At the DFT-PBEsol level, SrIr2 (Fd-3m) (+2% biaxial strain in the (001) plane) shows a volume per atom of 19.0 Å^3/atom.